Q: What does mTASK give for BrI [Cmcm]?
A: The electron band mass is 0.84 m_e.

Q: What does DFT (PBEsol) give for a substitutional Sb impurity at the Si site in Sc₂Rh₅B₂Si [P4/mbm, tetragonal] (1 in 4)?
A: The density of states within about 0.4 eV of the Fermi energy is 0.266 states/eV per atom.